Calculations on N_O-Ta_Zr in monoclinic ZrO2 in No. 14 (energetically preferred configuration in each charge state) with HSE06 (remark: the pair may not be bound; the supercell may bias an open shell's anisotropy; not checked against measurements) yield a biaxial strain coefficient of the formation energy ((001) plane, tensile strain positive) in charge state +3, Fermi energy at the valence-band maximum of 92 meV/% and a strain sensitivity of the charged-state formation energy at the VBM, q = +3, uniaxial tensile stress along [100], signed per unit tensile strain of 54 meV/%. With r2SCAN, we obtain for C_O-W_Hf in HfZrO4 in No. 7 (chemically ordered alloy, most stable configuration at every charge state) (remark: the supercell may bias an open shell's anisotropy; not checked against measurements) a biaxial strain coefficient of the formation energy ((001) plane, tensile strain positive) in charge state -1, Fermi energy at the valence-band maximum of -75 meV/% and a strain sensitivity of the charged-state formation energy at the VBM, q = -1, uniaxial tensile stress along [100], signed per unit tensile strain of -9 meV/%. With DD-r2SCAN, we obtain for Sr_Hf-Ti_Hf in polar orthorhombic HfO2 in No. 29 (energetically preferred configuration in each charge state) (remark: the pair may not be bound; the supercell may bias an open shell's anisotropy; not checked against measurements) a biaxial strain coefficient of the formation energy ((001) plane, tensile strain positive) in charge state -4, Fermi energy at the valence-band maximum of -350 meV/% and a strain sensitivity of the charged-state formation energy at the VBM, q = -4, uniaxial tensile stress along [100], signed per unit tensile strain of -26 meV/%. Calculations on Ca_Y-Ge_Y in cubic Y2O3 in No. 206 (energetically preferred configuration in each charge state) with r2SCAN (remark: the supercell may bias an open shell's anisotropy; not checked against measurements) yield a lowest (most negative or least positive) strain derivative of the formation energy among defect orientations, (001) biaxial tension, charge state +1, Fermi level at the valence band maximum of 28 meV/%, a (dE_f/dε_∥)_max over orientations, (001) biaxial strain, tension positive, q = +1, E_F = E_VBM of 92 meV/%, a lowest slope of formation energy vs. tensile strain among defect orientations, uniaxial stress along [110], charge +1, Fermi level at the valence band maximum of -7 meV/% and a max ∂E_form/∂ε for [110] uniaxial stress, tension positive, maximum taken over orientations, charge state q = +1, ε_F = VBM of 47 meV/%. Calculations on Sn_Ga-Zn_Ga in monoclinic Ga2O3 (energetically preferred configuration in each charge state) with DD-r2SCAN (remark: the supercell may bias an open shell's anisotropy; not checked against measurements) yield a biaxial strain coefficient of the formation energy ((001) plane, tensile strain positive) in charge state +1, Fermi energy at the valence-band maximum of -151 meV/% and a strain sensitivity of the charged-state formation energy at the VBM, q = +1, uniaxial tensile stress along [100], signed per unit tensile strain of -22 meV/%. Calculations on Cu_Ga-Si_As in GaAs (energetically preferred configuration in each charge state) with HSE06 (remark: the pair may not be bound) yield a biaxial strain coefficient of the formation energy ((001) plane, tensile strain positive) in charge state -3, Fermi energy at the valence-band maximum of 6 meV/%, a lowest slope of formation energy vs. tensile strain among defect orientations, uniaxial stress along [110], charge -3, Fermi level at the valence band maximum of 2 meV/% and a max ∂E_form/∂ε for [110] uniaxial stress, tension positive, maximum taken over orientations, charge state q = -3, ε_F = VBM of 4 meV/%. Calculations on N on O's site next to Zr on Al's site in α-Al2O3 in R-3c (in its lowest form at each charge) with DD-r2SCAN (remark: the supercell may bias an open shell's anisotropy; not checked against measurements) yield a biaxial strain coefficient of the formation energy ((001) plane, tensile strain positive) in charge state +1, Fermi energy at the valence-band maximum of -301 meV/%, a lowest slope of formation energy vs. tensile strain among defect orientations, uniaxial stress along [100], charge +1, Fermi level at the valence band maximum of -126 meV/% and a max ∂E_form/∂ε for [100] uniaxial stress, tension positive, maximum taken over orientations, charge state q = +1, ε_F = VBM of -94 meV/%. Calculations on F_O-V_O in hexagonal La2O3 (energetically preferred configuration in each charge state) with DD-r2SCAN (remark: the spin is unsure; the supercell may bias an open shell's anisotropy; not checked against measurements) yield a biaxial strain coefficient of the formation energy ((001) plane, tensile strain positive) in charge state -2, Fermi energy at the valence-band maximum of -192 meV/%, a lowest slope of formation energy vs. tensile strain among defect orientations, uniaxial stress along [100], charge -2, Fermi level at the valence band maximum of -44 meV/% and a max ∂E_form/∂ε for [100] uniaxial stress, tension positive, maximum taken over orientations, charge state q = -2, ε_F = VBM of -22 meV/%. With r2SCAN, we obtain for B_Si-Ti_Hf in zircon-type HfSiO4 (energetically preferred configuration in each charge state) (remark: the pair may not be bound; the supercell may bias an open shell's anisotropy; not checked against measurements) a biaxial strain coefficient of the formation energy ((001) plane, tensile strain positive) in charge state -2, Fermi energy at the valence-band maximum of 72 meV/%, a lowest slope of formation energy vs. tensile strain among defect orientations, uniaxial stress along [100], charge -2, Fermi level at the valence band maximum of 28 meV/% and a max ∂E_form/∂ε for [100] uniaxial stress, tension positive, maximum taken over orientations, charge state q = -2, ε_F = VBM of 40 meV/%. Calculations on As_Si-C_O in quartz (SiO2) in No. 154 (energetically preferred configuration in each charge state) with r2SCAN (remark: the supercell may bias an open shell's anisotropy; not checked against measurements) yield a rate of change of formation energy with (001) in-plane biaxial tensile strain at charge 0 of -172 meV/%, a dE_f/dε for uniaxial stress ∥ [100] (ε > 0 in tension, q = 0, min. over orientations) of -111 meV/% and a dE_f/dε for uniaxial stress ∥ [100] (ε > 0 in tension, q = 0, max. over orientations) of -10 meV/%. Calculations on Cd_Ge in rutile GeO2 (energetically preferred configuration in each charge state) with HSE06 (remark: the supercell may bias an open shell's anisotropy; not checked against measurements) yield a rate of change of formation energy with (001) in-plane biaxial tensile strain at charge 0 of -145 meV/% and a formation energy change per unit tensile strain under [100] uniaxial stress, defect charge 0 of -40 meV/%. Calculations on Mg_Al-Si_Al in rhombohedral LaAlO3 (energetically preferred configuration in each charge state) with HSEsol (remark: rough, as the host's stress is far from linear; the supercell may bias an open shell's anisotropy; not checked against measurements) yield a biaxial strain coefficient of the formation energy ((001) plane, tensile strain positive) in charge state +1, Fermi energy at the valence-band maximum of -100 meV/%, a lowest slope of formation energy vs. tensile strain among defect orientations, uniaxial stress along [100], charge +1, Fermi level at the valence band maximum of -26 meV/% and a max ∂E_form/∂ε for [100] uniaxial stress, tension positive, maximum taken over orientations, charge state q = +1, ε_F = VBM of -10 meV/%.